DFT results

Crystal	Symmetry	System	Functional	Remark	Result
HfTi<sub>3</sub>O<sub>8</sub>	Immm, #71	+0.8% uniaxial deformation along [100]	HSE06	-	calculated E<sub>g</sub>^dir 3.771 eV; hole effective mass (harmonic mean over directions) 2.075 m₀; E<sub>strain</sub> 0.885 meV per atom; uniaxial stress (+ tensile, − compressive) 3.254 GPa
BaB<sub>2</sub>F<sub>8</sub>	P-3m1, #164	in the unit cell of SrB<sub>2</sub>F<sub>8</sub>	rev-vdW-DF2	-	calculated E<sub>g</sub>^dir 8.283 eV
Rb<sub>4</sub>CuAu<sub>3</sub>O<sub>8</sub>	Cm, #8	under an applied pressure of 1.5 GPa	HSE06	doubtful: two programs disagree under PBEsol	calculated E<sub>g</sub>^dir 2.463 eV
Mg2Cd5Se7	R3m	-	mTASK	-	calculated E<sub>g</sub>^dir 2.637 eV
C<sub>6</sub>H<sub>7</sub>NO<sub>3</sub>	P2<sub>1</sub>/m, #11	-	HSE06+D3	-	calculated E<sub>g</sub>^dir 4.764 eV
Li2PbGeSe4	I-42m	-	WC	-	calculated E<sub>g</sub>^dir 1.480 eV
Li<sub>2</sub>MgSnTe<sub>4</sub>	I-4, #82	-	TASK	-	calculated E<sub>g</sub>^dir 2.325 eV
Pb2SiS4	P21/m	-	DD-r²SCANH	-	calculated E<sub>g</sub>^dir 2.792 eV
SiN<sub>2</sub>	Pa-3, #205	+2.4% biaxial strain in (001), no Poisson relaxation	DD-PBE0	-	calculated E<sub>g</sub>^dir 7.218 eV
C<sub>2</sub>H<sub>6</sub>N<sub>4</sub>Se<sub>2</sub>	P2<sub>1</sub>/c, #14	-	HSE06+D3(BJ)	-	calculated E<sub>g</sub>^dir 2.153 eV; hole effective mass (harmonic mean over directions) 1.308 m₀
Rb<sub>3</sub>TaTe<sub>4</sub>	I-43m, #217	-	PBEsol	-	calculated E<sub>g</sub>^dir 1.304 eV
CuZnHgBSe4	I-4	-	LC-ωPBE	-	calculated E<sub>g</sub>^dir 5.837 eV